First-principles data

- Ti6O7 (space group P-1): r²SCAN+U average QTAIM charge of Ti 1.60 e, average QTAIM charge of O -1.37 e
- Sc3Cu3Ga8 (space group Immm): DFT-r2SCAN color coordinate L* 81, CIELAB red-green coordinate a* -1, b* value 1, metric chroma C*ab 1
- RbIn₂TaCl₈ (space group P2/m): r²SCAN+rVV10 DOS effective mass md* of the conduction band 2.5 m0, effective conduction band density of states (300 K) 9.6e+19 cm^-3, energy offset of the second conduction band from the first 0.09 eV, valence-band hole effective mass 0.83 m0, m*_DOS,h 2.4 m0, Nv at 300 K 9.2e+19 cm^-3
- MoPt₉In₂ (space group P4/mmm): DFT-r2SCAN (remark: metallic, and in good metals electrons carry most of the heat) Pugh ratio (K/G) 2.88, vl 4.34 km s⁻¹, sound velocity vT (shear mode) 2.12 km s⁻¹, average sound speed v_avg 2.38 km s⁻¹, Debye temperature 281 K, glass limit of κ_lat 0.75 W/m·K
- RbKRhF₆ (space group P3m1): DFT-r2SCAN ⟨V_Bader⟩(Rb) 22.9 Å³, ⟨V_Bader⟩(K) 19.2 Å³, ⟨V_Bader⟩(Rh) 10.4 Å³, ⟨V_Bader⟩(F) 14.3 Å³
- RbFeRuAs₂ (space group I4̄m2): DFT-r2SCAN calculated band gap 0.00 eV
- RbNaI₂ (space group R3̄m): r²SCAN+rVV10 ⟨V_Bader⟩(Rb) 29.8 Å³, ⟨V_Bader⟩(Na) 10.7 Å³, ⟨V_Bader⟩(I) 59.6 Å³
- Ir₇Al (space group Fm3̄m): DFT-r2SCAN PDOS(EF) of iridium 5d orbitals per eV per atom of Ir 0.64, PDOS(EF) of aluminum 3p orbitals per eV per atom of Al 0.12
- Sc₄PdCu₂Zn (space group R3̄m): DFT-r2SCAN dip position in the reflection spectrum 430 nm, R at the reflectance dip 32 %
- Ti3Se (space group P42/n): DFT-r2SCAN net spin moment 0.00 μB per atom
- Sr₈GaSn₂ (space group C2/m): DFT-r2SCAN enthalpy of formation -0.45 eV/atom
- Li₃Pt₂Ge₂ (space group R3̄m): DFT-r2SCAN small-sphere absorption in water over the 400–700 nm range 26 μm²/μm³, small-sphere absorption in water over the 700–1350 nm range 4.9 μm²/μm³